MgCdS2 (space group R3m), +2% biaxial strain in the (0001) plane by DFT-PBEsol → strain normal to the (0001) plane -1.758 %